## La$_2$CoAlO$_6$ [#148], (11-20) surface, 5.4 Å thin film
HSE06 results
mean distance to the nearest neighbour: 1.932 Å
distance between the film's outermost nuclei: 4.829 Å
shortest distance between two atoms: 1.784 Å

## body-centered cubic V, (111) surface, 12.0 Å thin film
HSE12 results
remark: doubtful: it includes the strain energy of another functional's geometry
surface energy: 2.85 J/m2
experiment: V (bcc, Im-3m): mean surface energy 2.5 J/m²

## UBiTe [#129], (100) surface, 8.7 Å thin film
vdW-DF2 results
magnetic moment: 0.88 μB/atom

## Al3PSb2 [Pm], Sn substituting for Sb (site 4 of 4), 1 in 16
r²SCAN results
lattice constant a: 7.326 Å
lattice constant b: 4.155 Å
lattice constant c: 10.31 Å
mean distance from the doped site to its 4 nearest neighbours: 2.642 Å
change in volume per atom: 0.044 %

## Ti3Co5B2 [P4/mbm], neutral Co-on-B antisite, 40-atom cell, from the pure elements
optPBE-vdW results
remark: doubtful: it includes the strain energy of another functional's geometry
formation energy: 1.89 eV

## ordered Hf$_{0.5}$Zr$_{1.5}$Ni$_3$ [#8]
r2SCAN+rVV10 results
volume: 14.9 Å³/atom

## CuAsF$_5$ [#15], nanosheet, thickness 1 layer
r2SCAN+D4 results
remark: not the ground state
cleavage energy: 0.28 J/m2

## ordered LiBa$_{0.5}$Sr$_{0.5}$Bi [#164], (11-20) surface, 4.9 Å thin film
HSE06 results
calculated band gap: 1.01 eV

## In2Ga2PAs3 [Fmm2], neutral As-on-P antisite, 32-atom cell, from the pure elements
r2SCAN+D4 results
remark: doubtful: it includes the strain energy of another functional's geometry
formation energy: 0.02 eV

## HfRhCuZn [F-43m], (110) surface, 6.6 Å film
MACE-MPA-0 (machine-learned potential) results
surface energy: 1.38 J/m2

## Nb$_4$VIr$_5$ [#123]
PET-MAD-S 1.6 (machine-learned potential) results
elastic constant C44: 99.99 GPa
Poisson's ratio (Hill average): 0.336
longitudinal speed of sound in a polycrystal: 4.905 km/s
transverse speed of sound in a polycrystal: 2.439 km/s
elastic Debye temperature: 326.8 K

## Ga4SiO8 [C2/m], (110) surface, 8.5 Å film
r2SCAN+D4 results
ionization potential: 7.68 eV